Computed values

* B2NP [#122], under biaxial strain of +1% in the (110) plane: HSE06@PBE calculated Eg^dir 3.313 eV